First-principles data

Li4Fe4S4Te3Se in P3m1, trigonal / DFT (LDA) / energy of formation -0.49 eV/atom
AlTaN2O in Cc / MACE-MPA-0+D3(BJ) (machine-learned potential) (remark: doubtful: it relaxed to a cell whose proportions differ from the given one's by over 8%) / energy of formation -1.65 eV/atom
BaSrF2Cl2 in Imma / DFT (LDA) / energy of formation -3.67 eV/atom
MgZn3O4 in Cm, monoclinic / DFT-r2SCAN / energy of formation -1.98 eV/atom
GeSiN2O in Cm, monoclinic / DFT-PBEsol (remark: doubtful: it includes the strain energy of another functional's geometry) / energy of formation -1.13 eV/atom
LiNbS3 in R3c / PET-MAD-S 1.6 (machine-learned potential) / energy of formation -1.13 eV/atom
Ti3Co2NiSi3 in Amm2, orthorhombic / DFT-r2SCAN (remark: doubtful: it includes the strain energy of another functional's geometry) / energy of formation -0.77 eV/atom
MgZnHg2Te4 in I-4, tetragonal / SevenNet-l3i5 (machine-learned potential) / energy of formation -0.42 eV/atom
orthorhombic Cu2GeSe3 in Imm2, orthorhombic / PBE+D3(BJ) (remark: doubtful: it includes the strain energy of another functional's geometry) / energy of formation -0.19 eV/atom; vs measured: formation enthalpy = -174.5 kJ/mol (298 K, EMF)
In3PSb2 in Pmm2 / SevenNet-l3i5 (machine-learned potential) / energy of formation -0.14 eV/atom
β-tin-type InSb in I-4m2 / DFT-r2SCAN / energy of formation -0.04 eV/atom; vs measured: InSb (F-43m): formation enthalpy = -31.13 kJ/mol (298 K)
FeRh2Ni in P-6m2 / DFT-PBEsol (remark: doubtful) / energy of formation 0.09 eV/atom
In2AlP2As in Cm, monoclinic / r²SCAN+D3(BJ) (remark: doubtful: it includes the strain energy of another functional's geometry) / energy of formation -0.45 eV/atom
In2Sc3AlN6 in Cm / PET-OMat-S (machine-learned potential) / energy of formation -1.03 eV/atom
Pb4S3Se in Pmmm, orthorhombic / DFT-PBEsol / energy of formation -0.54 eV/atom
Ti2TaNi3Ge3 in Amm2, orthorhombic / DFT (LDA) (remark: doubtful: it includes the strain energy of another functional's geometry) / energy of formation -0.64 eV/atom